compound & case & theory & ⁶⁹Ga nuclear quadrupole coupling eQV_zz/h [MHz] & asymmetry parameter η & net unpaired spin inside the atomic Voronoi polyhedron [electrons] & integrated s spin density inside the atomic PAW sphere [electrons] & spin-up minus spin-down p occupation in the atom's PAW sphere [electrons] \\
\hline
wurtzite GaN & boron–magnesium complex (BGa–MgGa), charge 0, spin 1/2, about C1 symmetry, nucleus: Ga with 4 N at 1.93 to 1.96 Å, 3.5 Å from the atom with the most spin & DFT-HSE06 & 3.89 & 0.59 & -0.002 & -0.001 & -0.001 \\